Calculated properties

Within RPBE on r2SCAN geometries, Re substituted at the Pd position in non-crystalline Pd80Si20 (mean over sites) (remark: the same calculation in r2SCAN missed its lab check; a learned potential made the glass; some hops differ from the host atom's; only 1 site gave a value; sites were chosen for an easy hop of the host's atom) is found to have an activation energy offset from palladium self-diffusion by vacancy hopping (migration energy difference minus vacancy binding energy) of 0.36 eV.